Calculated properties

Compound, Symmetry, System, Theory, Remark, Result
B1 calcium selenide, -, "tellurium atom occupying a selenium lattice site (TeSe), 1-in-16 replacement", GGA-PBEsol, -, substitution energy 0.99 eV
HfZr2TiN4, "R3m, No. 160", "tantalum atom occupying a zirconium lattice site (TaZr) (site 1 of 2), dopant: Ta, 12.5%", GGA-PBE, -, cell length a 3.179 Å; unit-cell edge length c 31.05 Å; avg. dopant–NN distance (6 neighbors) 2.222 Å; relative change in volume per atom -0.831 %
MgMnMo2N4, "P-3m1, No. 164", "carbon atom occupying a nitrogen lattice site (CN) (next to 3 Mn and 3 Mo), dopant: C, 25%", r2SCAN meta-GGA, -, cell length a 2.914 Å; unit-cell edge length c 10.78 Å; avg. dopant–NN distance (6 neighbors) 2.132 Å; relative change in volume per atom -1.349 %
epsilon-dititanium nitride, -, "neutral titanium vacancy (VTi), N-rich environment, 24 atoms per supercell", GGA-PBE, -, E_form 1.67 eV
TaSnS2Se2, "Pm, No. 6", "chlorine atom occupying a sulfur lattice site (ClS) (next to 2 Sn and 1 Ta), 1-in-8 replacement", MACE-MPA-0 (machine-learned potential), doubtful: it includes the strain energy of another functional's geometry, substitution energy -0.70 eV
TaMoS2Se2, "P-6m2, No. 187", "arsenic atom occupying a sulfur lattice site (AsS), 1-in-8 replacement", PBE+D3(BJ), -, DOS near EF (about ±0.4 eV) 0.414 states/eV per atom
Hf2Cd(001) slab, "I4/mmm, No. 139", 6.9-Å-thick slab, GGA-PBE, -, DOS near EF (about ±0.2 eV) 2.054 states/eV per atom
HgZnSSe(11-20) slab, "P3m1, No. 156", 4.0-Å-thick slab, MACE-MPA-0 (machine-learned potential), -, surface energy γ 0.12 J m-2